Calculated properties

When MoO2Cl2* dissociation to MoO2Cl* + Cl* on Si/Mo(110) with 10.7 Si atoms/nm² (1.12 nm² of surface per periodic cell) is calculated with RPBE//rev-vdW-DF2 (remark: an adsorbed state may be short-lived), the intrinsic activation energy of the surface step, from the adsorbed reactant is 0.22 eV. When the reaction Ru(C6H6)(chd)* → Ru(cyclo[CCHCHCHCHCH])(chd)* + H* on Ru(10-11) (chd: 1,3-cyclohexadiene) is calculated with optB88-vdW//rev-vdW-DF2 (remark: the same calculation in rev-vdW-DF2 missed its lab check), the intrinsic activation energy of the surface step, from the adsorbed reactant is 0.70 eV and the apparent activation energy relative to the gas-phase reactant is -1.19 eV.